Simulation summary

- LaZn3Si2 (P6/mmm), started as P6/mmm: r²SCAN near-Fermi-level density of states (DOS, window half-width ≈ 0.4 eV) 0.421 states/eV per atom
- trigonal ordered W₀.₅Mo₀.₅Al₅ (#149), under biaxial strain of +2% in the (101̄0) plane: GGA-PBEsol near-Fermi-level density of states (DOS, window half-width ≈ 0.4 eV) 0.206 states/eV per atom
- tetragonal Co1 Cr1 Cu1 Ga1 (#99), at 12 GPa: r²SCAN near-Fermi-level density of states (DOS, window half-width ≈ 0.4 eV) 0.507 states/eV per atom, largest local magnetic moment (spin contribution) 3.415 μB
- Cd3MnAs2I2 (P3m1), no spin: GGA-PBEsol near-Fermi-level density of states (DOS, window half-width ≈ 0.4 eV) 0.798 states/eV per atom, energy difference ΔE with respect to the ferromagnetically initialised state 1829 meV per Mn atom
- Cr5Te8 (C2/m), +2% biaxial strain in the (001) plane: GGA-PBE near-Fermi-level density of states (DOS, window half-width ≈ 0.4 eV) 0.338 states/eV per atom, degree of spin polarisation around E_F 20.06 %, largest local magnetic moment (spin contribution) 3.337 μB
- orthorhombic Co1 Si1 V1 (#62): r²SCAN (remark: doubtful: the average over energy may be far from the value at the Fermi level itself, and can even change the other way) near-Fermi-level density of states (DOS, window half-width ≈ 0.4 eV) 0.619 states/eV per atom
- Fe5Pt2Ni4Ag (Pmm2), +1.5% shear strain between [010] and [001]: vdW-DF2 near-Fermi-level density of states (DOS, window half-width ≈ 0.4 eV) 0.775 states/eV per atom, degree of spin polarisation around E_F -54.14 %, largest local magnetic moment (spin contribution) 2.851 μB
- monoclinic Nb1 S4 Te4 W3 (#6), under biaxial strain of +2.4% in the (010) plane: r2SCAN+D3(BJ) near-Fermi-level density of states (DOS, window half-width ≈ 0.4 eV) 0.316 states/eV per atom, total energy per atom referenced to zero strain 5.906 meV atom⁻¹, mean in-plane stress σ_∥ (positive = tensile) 1.748 GPa
- NiAuAg6In4 (Cm), +2% biaxial strain in the (010) plane, other dimensions held: GGA-PBEsol near-Fermi-level density of states (DOS, window half-width ≈ 0.4 eV) 0.364 states/eV per atom, total energy per atom referenced to zero strain 8.969 meV atom⁻¹, mean in-plane stress σ_∥ (positive = tensile) 3.829 GPa
- orthorhombic Ge4 Mo3 Si4 V1 (#44), under biaxial strain of -1.2% in the (001) plane: LDA near-Fermi-level density of states (DOS, window half-width ≈ 0.4 eV) 0.301 states/eV per atom
- orthorhombic Ba4 Ge1 In2 Mg2 Si3 (#42): optB88-vdW near-Fermi-level density of states (DOS, window half-width ≈ 0.4 eV) 0.455 states/eV per atom
- tetragonal C6 Si5 V1 (#115): AM05 near-Fermi-level density of states (DOS, window half-width ≈ 0.4 eV) 0.201 states/eV per atom